Computed values

Q: What does r2SCAN meta-GGA give for Mn2SeTe in Cm?
A: The directional harmonic mean hole mass ⟨1/mh*⟩⁻¹ is 0.714 mₑ and the maximum spin magnetic moment on a single atom is 4.437 μ_B.

Task: estimate the r2SCAN meta-GGA result for Pb2SSe in P3m1, no. 156.
Answer: directional harmonic mean hole mass ⟨1/mh*⟩⁻¹ 0.321 mₑ